Relaxed structures from a DFT study of C on Si's site next to C on Si's site in SiC (P63mc)

They can include metastable forms and reference structures, such as a clean host or a free molecule. Learned potentials proposed many of the starting structures, and made any amorphous part.

A periodic cell (C202Si198, charge +2), relaxed in HSE06:
400
Lattice="15.3638 0 0 -7.6819 13.3055 0 0 0 20.1123" pbc="T T T"
Si -1.535 2.658 -0.001
Si 1.537 2.657 0.003
Si 4.606 2.658 0.002
Si 7.679 2.658 -0.001
Si 10.753 2.659 0
Si 0.001 5.32 0.002
Si 3.073 5.321 0.003
Si 6.144 5.321 -0.001
Si 1.536 7.984 0.001
Si 4.609 7.984 0
Si -0.004 10.644 0
Si 3.071 10.644 0
Si 1.533 13.303 0.001
Si 4.609 13.303 -0.001
C 1.538 2.651 1.895
C 4.605 2.652 1.894
C 7.677 2.655 1.888
C 10.753 2.656 1.887
C 13.829 2.655 1.89
C 0.002 5.315 1.89
C 3.073 5.317 1.893
C 6.143 5.316 1.889
C 9.216 5.317 1.884
C 12.291 5.317 1.886
C -1.538 7.979 1.886
C 1.536 7.981 1.889
C 4.609 7.982 1.889
C 7.68 7.976 1.877
C 10.753 7.977 1.878
C -3.076 10.639 1.882
C -0.005 10.642 1.89
C 3.07 10.643 1.89
C 6.14 10.645 1.882
C 9.214 10.64 1.879
C -4.61 13.298 1.885
C -1.543 13.3 1.889
C 1.531 13.301 1.891
C 4.609 13.302 1.89
C 7.68 13.303 1.884
Si 0 1.766 2.521
Si 3.072 1.76 2.524
Si 6.142 1.766 2.519
Si 9.216 1.77 2.515
Si 12.29 1.77 2.515
Si -1.537 4.429 2.514
Si 1.538 4.426 2.519
Si 4.608 4.426 2.519
Si 7.68 4.429 2.512
Si 10.754 4.43 2.511
Si -3.075 7.09 2.51
Si 0.001 7.09 2.513
Si 3.072 7.093 2.515
Si 6.145 7.091 2.512
Si 9.216 7.091 2.506
Si -4.611 9.749 2.5
Si 7.671 9.749 2.496
Si -1.541 9.752 2.514
Si 1.532 9.756 2.517
Si 4.607 9.757 2.515
Si -6.149 12.417 2.504
Si -3.077 12.409 2.516
Si -0.007 12.416 2.521
Si 3.07 12.417 2.517
Si 6.147 12.417 2.518
C 3.072 1.744 4.434
C 0.003 1.762 4.423
C 6.14 1.762 4.418
C 9.215 1.769 4.409
C 12.291 1.769 4.41
C -1.535 4.426 4.41
C 1.541 4.418 4.418
C 4.608 4.419 4.419
C 7.68 4.426 4.408
C 10.754 4.428 4.406
C -3.075 7.088 4.407
C 0.004 7.085 4.407
C 3.074 7.091 4.41
C 6.145 7.088 4.412
C 9.215 7.088 4.404
C -4.618 9.744 4.394
C -1.545 9.747 4.414
C 7.663 9.744 4.383
C 1.529 9.756 4.414
C 4.607 9.758 4.415
C -6.152 12.412 4.399
C -3.08 12.4 4.42
C -0.014 12.416 4.424
C 3.069 12.417 4.414
C 6.151 12.418 4.423
Si 1.54 2.642 5.042
Si 4.606 2.642 5.042
Si 7.679 2.652 5.027
Si 10.753 2.655 5.025
Si 13.827 2.653 5.03
Si 0.004 5.31 5.026
Si 3.074 5.316 5.028
Si 6.146 5.312 5.027
Si 9.217 5.312 5.02
Si 12.291 5.313 5.025
Si -1.534 7.968 5.022
Si 1.536 7.979 5.026
Si 4.609 7.981 5.025
Si 7.682 7.978 5.018
Si 10.751 7.973 5.018
Si -3.087 10.623 5.029
Si -0.011 10.639 5.033
Si 3.067 10.644 5.03
Si 6.146 10.643 5.03
Si 9.195 10.631 4.966
Si -7.672 13.298 5.05
Si -4.616 13.267 5.043
Si -1.554 13.299 5.046
Si 1.529 13.303 5.032
Si 4.608 13.304 5.032
C 9.168 10.619 6.821
C 12.296 -0.001 6.923
C -1.53 2.649 6.922
C 1.552 2.633 6.944
C 4.596 2.632 6.945
C 7.675 2.65 6.918
C 10.753 2.654 6.915
C 0.012 5.303 6.917
C 3.078 5.32 6.918
C 6.147 5.313 6.921
C 9.218 5.312 6.911
C 12.292 5.312 6.917
C -1.525 7.958 6.909
C 1.54 7.98 6.915
C 4.614 7.985 6.917
C 7.688 7.983 6.926
C 10.749 7.974 6.92
C -3.103 10.605 6.935
C -0.024 10.641 6.926
C 3.066 10.647 6.921
C 6.153 10.648 6.933
C 1.522 13.303 6.923
C -4.624 13.218 6.972
C -7.653 13.294 6.976
C -1.577 13.299 6.959
Si 10.75 0.882 7.543
Si 0.009 3.529 7.542
Si 6.143 3.535 7.54
Si 9.215 3.537 7.539
Si 12.292 3.537 7.541
Si 3.075 3.554 7.547
Si -1.525 6.186 7.539
Si 1.54 6.207 7.541
Si 4.614 6.211 7.539
Si 7.69 6.206 7.529
Si 10.752 6.198 7.536
Si -3.056 8.825 7.539
Si 0.001 8.862 7.54
Si 3.075 8.872 7.54
Si 6.149 8.872 7.533
Si 9.223 8.903 7.497
Si -4.698 11.399 7.533
Si 1.52 11.529 7.544
Si 4.608 11.532 7.543
Si 1.591 0.863 7.592
Si 4.544 0.855 7.588
Si 7.66 0.878 7.55
Si 13.84 0.877 7.552
Si -1.577 11.515 7.551
Si 7.708 11.504 7.568
C 7.617 0.875 9.442
C 10.752 0.88 9.437
C 13.896 0.855 9.443
C 0.024 3.513 9.437
C 6.146 3.547 9.436
C 9.213 3.543 9.434
C 12.299 3.534 9.436
C 3.08 3.575 9.443
C -1.511 6.17 9.433
C 1.544 6.214 9.436
C 4.624 6.225 9.434
C 10.747 6.221 9.431
C 7.721 6.254 9.427
C -2.998 8.777 9.43
C 0.015 8.867 9.433
C 3.091 8.878 9.433
C 6.18 8.891 9.429
C 9.441 9.202 9.408
C -4.979 10.759 9.401
C -1.654 11.514 9.442
C 1.509 11.531 9.436
C 4.633 11.535 9.436
C 7.845 11.445 9.519
C 1.773 0.811 9.555
C 4.385 0.824 9.551
Si -1.522 2.644 10.063
Si 1.569 2.701 10.089
Si 4.594 2.715 10.086
Si 7.678 2.654 10.063
Si 10.755 2.655 10.058
Si -3.063 5.315 10.056
Si 0.022 5.305 10.061
Si 6.153 5.345 10.06
Si 9.231 5.318 10.06
Si 3.082 5.352 10.063
Si -1.482 7.936 10.061
Si -4.55 7.99 10.068
Si 1.552 7.991 10.058
Si 4.621 7.995 10.059
Si 7.665 8.012 10.074
Si -3.141 10.504 10.078
Si -0.038 10.639 10.057
Si 3.072 10.651 10.057
Si 6.174 10.656 10.072
C 9.109 10.708 10.145
Si -7.593 13.274 10.098
Si -1.613 13.285 10.089
Si 1.513 13.302 10.059
Si 4.627 13.304 10.06
C 3.079 0.463 10.226
C 3.077 0.061 11.684
C 9.191 10.668 11.737
C -0.01 0.021 11.948
C 6.148 0.009 11.946
C 9.212 0.005 11.941
C 12.29 0.008 11.941
C -1.535 2.667 11.943
C 4.619 2.685 11.949
C 7.683 2.668 11.943
C 10.755 2.664 11.942
C -3.07 5.326 11.939
C 0.007 5.326 11.944
C 3.081 5.336 11.945
C 6.16 5.34 11.938
C 9.224 5.327 11.939
C -4.601 7.988 11.934
C -1.526 7.981 11.942
C 1.543 7.99 11.941
C 4.62 7.996 11.938
C 7.712 8.012 11.922
C -3.095 10.645 11.93
C -0.014 10.649 11.937
C 3.068 10.653 11.939
C 6.136 10.657 11.942
C 1.539 2.681 11.951
Si -4.638 9.769 12.52
Si 7.68 9.791 12.538
Si -6.147 12.445 12.464
Si -3.075 12.44 12.501
Si -0.005 1.793 12.579
Si 3.078 1.834 12.565
Si 6.156 1.786 12.579
Si 9.22 1.778 12.576
Si 12.29 1.781 12.575
Si -1.534 4.442 12.574
Si 7.69 4.441 12.575
Si 10.76 4.437 12.574
Si 1.541 4.461 12.586
Si 4.619 4.465 12.582
Si -3.061 7.097 12.573
Si 0.009 7.101 12.579
Si 3.079 7.111 12.577
Si 6.152 7.112 12.567
Si 9.234 7.096 12.568
Si -1.539 9.757 12.57
Si 1.532 9.764 12.57
Si 4.602 9.769 12.574
Si 0.002 12.419 12.574
Si 3.069 12.426 12.571
Si 6.136 12.429 12.575
C 3.075 1.772 14.44
C -4.631 9.768 14.415
C 7.693 9.775 14.428
C -6.125 12.423 14.377
C -3.092 12.434 14.402
C 0.002 1.784 14.459
C 6.147 1.782 14.459
C 9.218 1.778 14.463
C 12.292 1.78 14.462
C -1.534 4.441 14.462
C 1.542 4.444 14.467
C 4.614 4.446 14.464
C 7.684 4.441 14.461
C 10.757 4.439 14.461
C -3.072 7.102 14.458
C 0.004 7.101 14.465
C 3.077 7.105 14.463
C 6.155 7.109 14.452
C 9.22 7.1 14.45
C -1.544 9.763 14.453
C 1.533 9.764 14.459
C 4.609 9.766 14.459
C -0.004 12.422 14.459
C 3.072 12.425 14.46
C 6.146 12.427 14.456
Si -3.087 10.654 15.05
Si 0.008 0.004 15.057
Si 3.072 0.001 15.061
Si 6.139 0.005 15.067
Si 9.217 0.004 15.086
Si 12.289 0.007 15.086
Si -1.538 2.668 15.088
Si 1.535 2.669 15.083
Si 4.616 2.669 15.082
Si 7.686 2.667 15.088
Si 10.755 2.665 15.088
Si -3.072 5.327 15.086
Si 0.001 5.329 15.091
Si 3.077 5.333 15.093
Si 6.153 5.332 15.086
Si 9.221 5.326 15.084
Si -4.611 7.991 15.068
Si -1.536 7.988 15.084
Si 1.538 7.991 15.088
Si 4.613 7.993 15.085
Si 7.69 7.996 15.073
Si -0.004 10.648 15.084
Si -6.143 10.658 15.058
Si 3.07 10.651 15.085
Si 6.147 10.653 15.075
C 0.008 0 16.946
C 3.07 0.002 16.946
C -6.146 10.655 16.944
C -3.079 10.651 16.941
C 6.138 0 16.953
C 9.216 0.001 16.969
C 12.291 0.002 16.967
C -1.535 2.664 16.969
C 1.54 2.663 16.964
C 4.606 2.664 16.963
C 7.68 2.664 16.969
C 10.755 2.663 16.971
C -3.072 5.325 16.968
C 0.001 5.325 16.973
C 3.074 5.327 16.973
C 6.146 5.328 16.968
C 9.219 5.326 16.966
C -4.61 7.991 16.953
C -1.536 7.986 16.966
C 1.537 7.987 16.971
C 4.611 7.987 16.967
C 7.683 7.991 16.956
C -0.003 10.646 16.966
C 3.071 10.647 16.968
C 6.147 10.647 16.959
Si 1.537 0.888 17.59
Si 4.606 0.888 17.59
Si 7.678 0.887 17.595
Si 10.753 0.888 17.601
Si 13.83 0.887 17.59
Si 0.001 3.55 17.6
Si 12.291 3.55 17.601
Si 3.073 3.552 17.601
Si 6.145 3.551 17.598
Si 9.218 3.55 17.6
Si -1.536 6.212 17.601
Si 1.537 6.213 17.604
Si 4.61 6.214 17.602
Si 7.683 6.214 17.594
Si 10.755 6.214 17.593
Si -3.074 8.876 17.586
Si 0 8.873 17.6
Si 3.073 8.873 17.6
Si 6.146 8.875 17.594
Si 9.219 8.878 17.585
Si -4.611 11.535 17.584
Si -1.541 11.532 17.588
Si 1.534 11.533 17.6
Si 4.608 11.533 17.595
Si 7.682 11.535 17.587
C 1.536 0.885 19.484
C 4.606 0.885 19.483
C 7.677 0.884 19.488
C 10.753 0.885 19.492
C 13.829 0.885 19.484
C 0.002 3.545 19.492
C 3.072 3.547 19.493
C 6.142 3.547 19.491
C 9.216 3.546 19.491
C 12.291 3.546 19.492
C -1.536 6.208 19.491
C 1.537 6.209 19.494
C 4.609 6.21 19.493
C 7.681 6.209 19.485
C 10.754 6.209 19.484
C -3.074 8.872 19.48
C -0.001 8.87 19.491
C 3.073 8.87 19.492
C 6.145 8.871 19.486
C 9.217 8.872 19.478
C -4.611 11.531 19.478
C -1.54 11.53 19.482
C 1.533 11.53 19.491
C 4.607 11.531 19.486
C 7.681 11.532 19.48
Si 15.363 -0.001 20.107
Si -3.073 5.321 20.11
Si 9.217 5.321 20.108
Si -4.61 7.983 20.102
Si -1.538 7.983 20.109
Si 7.681 7.982 20.103
Si -3.075 10.644 20.105
Si 6.143 10.646 20.106
Si 9.216 10.644 20.102
Si -4.61 13.303 20.106
Si -1.541 13.302 20.11

A periodic cell (C202Si198, charge +1, net moment 1 μB), relaxed in HSE06:
400
Lattice="15.3638 0 0 -7.6819 13.3055 0 0 0 20.1123" pbc="T T T"
Si -1.534 2.658 -0.002
Si 1.537 2.658 0
Si 4.607 2.659 -0.001
Si 7.68 2.659 -0.002
Si 10.755 2.659 -0.001
Si -3.073 5.322 -0.002
Si 0 5.321 0.001
Si 3.072 5.322 0.002
Si 6.145 5.322 -0.001
Si 1.536 7.984 0.001
Si 4.61 7.985 0
Si -0.002 10.645 -0.001
Si 3.073 10.644 0
Si 1.535 13.304 0
C -1.534 2.656 1.888
C 1.537 2.655 1.891
C 4.607 2.656 1.89
C 7.679 2.657 1.887
C 10.754 2.658 1.886
C 0 5.318 1.889
C 3.072 5.319 1.891
C 6.144 5.319 1.888
C 9.217 5.319 1.884
C 12.291 5.319 1.886
C -1.539 7.981 1.887
C 1.535 7.983 1.889
C 4.609 7.983 1.889
C 7.681 7.98 1.88
C 10.753 7.98 1.88
C -3.075 10.642 1.882
C -0.004 10.645 1.89
C 3.072 10.644 1.889
C 6.145 10.645 1.884
C 9.217 10.641 1.881
C -7.681 13.303 1.884
C -4.61 13.301 1.884
C -1.54 13.303 1.886
C 1.534 13.303 1.889
C 4.612 13.302 1.889
Si 0.001 1.767 2.521
Si 3.072 1.766 2.52
Si 6.143 1.77 2.518
Si 9.217 1.772 2.515
Si 12.292 1.771 2.515
Si -1.537 4.431 2.515
Si 1.536 4.429 2.519
Si 4.608 4.43 2.518
Si 7.681 4.432 2.513
Si 10.754 4.432 2.513
Si -3.076 7.093 2.514
Si -0.001 7.093 2.515
Si 3.072 7.095 2.516
Si 6.145 7.094 2.515
Si 9.217 7.094 2.511
Si -4.61 9.752 2.508
Si -1.54 9.755 2.516
Si 1.534 9.758 2.517
Si 4.61 9.758 2.517
Si 7.678 9.752 2.507
Si -6.147 12.415 2.511
Si -3.075 12.413 2.515
Si -0.005 12.418 2.521
Si 3.072 12.418 2.517
Si 6.15 12.417 2.521
C 0.004 1.763 4.422
C 3.072 1.757 4.422
C 6.141 1.769 4.415
C 9.216 1.771 4.409
C 12.292 1.77 4.409
C -1.536 4.428 4.41
C 1.538 4.424 4.416
C 4.606 4.425 4.416
C 7.679 4.43 4.407
C 10.753 4.43 4.406
C -3.078 7.092 4.411
C -0.001 7.091 4.409
C 3.071 7.094 4.409
C 6.145 7.091 4.411
C 9.216 7.091 4.407
C -4.612 9.749 4.4
C 7.675 9.748 4.397
C -1.543 9.753 4.413
C 1.532 9.759 4.412
C 4.611 9.759 4.414
C -6.146 12.409 4.406
C -3.076 12.409 4.414
C -0.01 12.42 4.421
C 3.072 12.419 4.413
C 6.155 12.418 4.423
Si 6.131 0 5.045
Si 9.215 0 5.032
Si 1.539 2.648 5.04
Si 4.605 2.649 5.039
Si 7.68 2.657 5.028
Si 10.754 2.657 5.027
Si 13.828 2.654 5.031
Si 0 5.315 5.029
Si 3.072 5.32 5.029
Si 6.144 5.317 5.029
Si 9.217 5.317 5.025
Si 12.289 5.316 5.028
Si -1.539 7.977 5.028
Si 1.534 7.982 5.028
Si 4.609 7.982 5.028
Si 7.682 7.979 5.031
Si 10.748 7.979 5.032
Si -3.083 10.635 5.035
Si -0.008 10.643 5.034
Si 3.072 10.645 5.032
Si 6.152 10.642 5.037
Si 9.21 10.63 5.004
Si -4.612 13.283 5.035
Si 4.612 13.304 5.033
Si -7.668 13.297 5.053
C 9.21 0.001 6.922
C -1.53 2.649 6.921
C 1.548 2.642 6.941
C 4.597 2.643 6.94
C 7.677 2.655 6.917
C 10.755 2.655 6.915
C 0.003 5.311 6.918
C 3.072 5.324 6.917
C 6.142 5.315 6.919
C 9.216 5.315 6.912
C 12.289 5.315 6.917
C -1.538 7.973 6.915
C 1.533 7.984 6.916
C 4.608 7.984 6.916
C 7.684 7.98 6.926
C 10.743 7.981 6.928
C -3.094 10.632 6.932
C -0.015 10.647 6.924
C 3.073 10.647 6.921
C 6.16 10.644 6.933
C 9.201 10.62 6.869
C -4.615 13.256 6.938
C 4.619 13.304 6.921
C 6.113 0.004 6.954
C -7.648 13.293 6.972
Si 7.667 0.884 7.549
Si 10.757 0.883 7.544
Si 0.005 3.535 7.542
Si 6.142 3.539 7.541
Si 9.217 3.542 7.541
Si 12.293 3.539 7.542
Si 3.073 3.558 7.546
Si -1.536 6.199 7.541
Si 1.534 6.211 7.542
Si 4.61 6.212 7.542
Si 7.683 6.205 7.541
Si 10.749 6.204 7.541
Si -3.076 8.854 7.547
Si -0.007 8.869 7.543
Si 3.071 8.872 7.543
Si 6.146 8.866 7.547
Si 1.529 11.531 7.544
Si 4.619 11.529 7.545
Si 1.595 0.87 7.585
Si 4.55 0.867 7.58
Si 13.847 0.874 7.552
Si 9.211 8.889 7.562
Si -4.668 11.469 7.561
Si -1.563 11.525 7.552
Si 7.721 11.498 7.575
C 13.909 0.845 9.441
C 7.63 0.881 9.441
C 10.763 0.878 9.437
C 0.019 3.52 9.436
C 6.138 3.535 9.436
C 9.216 3.54 9.434
C 12.302 3.533 9.436
C 3.076 3.574 9.441
C -1.53 6.191 9.434
C 1.534 6.216 9.435
C 4.613 6.217 9.435
C 7.693 6.223 9.433
C 10.74 6.222 9.433
C -3.063 8.835 9.436
C -0.008 8.874 9.435
C 3.072 8.874 9.435
C 6.144 8.868 9.436
C -4.832 11.15 9.433
C -1.608 11.531 9.442
C 1.526 11.532 9.436
C 4.65 11.528 9.435
C 1.775 0.817 9.548
C 4.392 0.823 9.544
C 9.204 9.025 9.493
C 7.881 11.412 9.501
C 9.209 10.593 10.048
Si -1.519 2.637 10.06
Si 1.566 2.695 10.083
Si 4.59 2.706 10.083
Si 7.68 2.656 10.061
Si 10.758 2.654 10.057
Si 0.008 5.315 10.059
Si 6.147 5.335 10.058
Si 9.218 5.319 10.056
Si 12.288 5.321 10.055
Si 3.074 5.35 10.061
Si -4.625 8.009 10.058
Si -1.529 7.967 10.058
Si 1.533 7.994 10.056
Si 4.609 7.992 10.058
Si 7.685 8.012 10.062
Si -3.132 10.596 10.07
Si -0.025 10.648 10.056
Si 3.084 10.648 10.055
Si 6.2 10.632 10.06
Si -7.572 13.242 10.084
Si -1.599 13.293 10.084
Si 1.523 13.303 10.057
Si 4.639 13.296 10.057
C 3.086 0.436 10.211
C 3.083 0.063 11.686
C -6.138 10.639 11.705
C 0.001 0.007 11.939
C 6.153 0.012 11.946
C 9.218 0.004 11.94
C 12.298 0.002 11.939
C -1.532 2.661 11.941
C 1.536 2.679 11.948
C 4.616 2.682 11.948
C 7.684 2.666 11.943
C 10.757 2.661 11.941
C -3.073 5.322 11.939
C 0 5.327 11.942
C 3.074 5.333 11.945
C 6.15 5.331 11.941
C 9.22 5.322 11.94
C -4.608 7.98 11.934
C -1.537 7.986 11.941
C 1.535 7.99 11.941
C 4.609 7.989 11.941
C 7.683 7.985 11.938
C 3.075 10.65 11.938
C 6.148 10.647 11.936
C -3.08 10.651 11.934
C -0.006 10.65 11.938
Si -6.133 12.415 12.438
Si -4.628 9.763 12.511
Si 7.7 9.771 12.514
Si -3.072 12.441 12.502
Si -0.001 1.78 12.571
Si 3.076 1.825 12.558
Si 6.155 1.786 12.576
Si 9.222 1.777 12.573
Si 12.293 1.775 12.571
Si -1.537 4.438 12.57
Si 7.686 4.441 12.573
Si 10.756 4.436 12.571
Si 1.535 4.458 12.581
Si 4.614 4.46 12.58
Si -3.072 7.097 12.567
Si -0.001 7.104 12.573
Si 3.072 7.109 12.575
Si 6.147 7.107 12.571
Si 9.219 7.097 12.565
Si -1.538 9.762 12.568
Si 1.536 9.764 12.568
Si 4.611 9.762 12.568
Si 0.006 12.42 12.572
Si 3.076 12.423 12.567
Si 6.147 12.417 12.565
C 3.074 1.769 14.437
C -4.623 9.764 14.414
C 7.699 9.771 14.419
C -6.12 12.415 14.366
C -3.087 12.435 14.405
C 0.003 1.778 14.454
C 6.148 1.782 14.459
C 9.219 1.777 14.462
C 12.293 1.776 14.46
C -1.535 4.438 14.46
C 1.538 4.441 14.465
C 4.61 4.443 14.464
C 7.682 4.439 14.462
C 10.756 4.437 14.461
C -3.073 7.099 14.457
C 0 7.1 14.462
C 3.073 7.103 14.464
C 6.147 7.103 14.459
C 9.219 7.096 14.453
C -1.54 9.763 14.454
C 1.536 9.763 14.459
C 4.613 9.762 14.457
C -0.001 12.422 14.459
C 3.075 12.422 14.458
C 6.15 12.422 14.45
Si -6.139 10.652 15.05
Si -3.084 10.652 15.047
Si -7.668 13.302 15.047
Si 6.141 0.004 15.066
Si 9.22 0.003 15.084
Si 12.294 0.002 15.081
Si -1.536 2.664 15.083
Si 1.535 2.665 15.078
Si 4.613 2.666 15.079
Si 7.686 2.666 15.086
Si 10.757 2.663 15.085
Si -3.073 5.325 15.083
Si -0.002 5.327 15.087
Si 3.074 5.331 15.09
Si 6.149 5.33 15.086
Si 9.22 5.325 15.082
Si -4.612 7.989 15.065
Si -1.538 7.987 15.081
Si 1.536 7.989 15.086
Si 4.611 7.989 15.084
Si 7.688 7.993 15.067
Si -0.002 10.648 15.082
Si 3.074 10.648 15.082
Si 6.155 10.647 15.066
Si -4.61 13.302 15.055
C 3.07 0 16.944
C -6.144 10.652 16.942
C -3.077 10.651 16.941
C -7.671 13.302 16.942
C 6.14 0 16.953
C 9.218 0.001 16.968
C 12.294 0 16.965
C -1.533 2.662 16.966
C 1.54 2.662 16.961
C 4.606 2.662 16.962
C 7.681 2.663 16.969
C 10.756 2.662 16.97
C -3.072 5.324 16.968
C 0 5.324 16.971
C 3.073 5.326 16.972
C 6.146 5.325 16.969
C 9.219 5.324 16.967
C -4.609 7.99 16.953
C -1.536 7.986 16.966
C 1.536 7.986 16.97
C 4.61 7.986 16.969
C 7.683 7.99 16.955
C -0.001 10.646 16.966
C 3.073 10.646 16.967
C 6.15 10.645 16.955
Si 1.538 0.886 17.587
Si 4.606 0.887 17.587
Si 7.68 0.886 17.593
Si 10.756 0.887 17.599
Si 13.834 0.885 17.587
Si 0.002 3.549 17.597
Si 9.219 3.55 17.599
Si 12.293 3.549 17.599
Si 3.073 3.551 17.598
Si 6.145 3.55 17.597
Si -1.537 6.212 17.599
Si 1.536 6.212 17.602
Si 4.61 6.213 17.601
Si 7.683 6.214 17.593
Si 10.755 6.214 17.592
Si -3.074 8.876 17.586
Si -0.001 8.873 17.599
Si 3.073 8.873 17.6
Si 6.147 8.873 17.593
Si 9.219 8.877 17.583
Si -4.61 11.534 17.582
Si -1.54 11.532 17.587
Si 1.536 11.532 17.598
Si 4.612 11.531 17.592
Si 7.685 11.532 17.584
C 1.537 0.885 19.482
C 4.607 0.886 19.482
C 7.679 0.885 19.487
C 10.755 0.885 19.491
C 13.831 0.884 19.482
C 0.002 3.547 19.49
C 3.072 3.547 19.491
C 6.143 3.547 19.49
C 9.218 3.547 19.49
C 12.293 3.547 19.491
C -1.536 6.209 19.491
C 1.536 6.21 19.493
C 4.608 6.21 19.492
C 7.681 6.21 19.486
C 10.755 6.21 19.485
C -3.074 8.872 19.481
C -0.001 8.871 19.491
C 3.073 8.871 19.492
C 6.146 8.871 19.486
C 9.218 8.872 19.478
C -4.61 11.532 19.478
C -1.539 11.531 19.482
C 1.535 11.53 19.491
C 4.61 11.53 19.486
C 7.683 11.532 19.479
Si 9.218 5.322 20.109
Si -4.61 7.984 20.104
Si -1.538 7.984 20.11
Si 7.682 7.984 20.106
Si -6.146 10.644 20.103
Si -3.074 10.644 20.105
Si 6.146 10.645 20.108
Si -7.681 13.303 20.107
Si -4.61 13.303 20.106
Si -1.539 13.304 20.108
Si 4.612 13.303 20.11
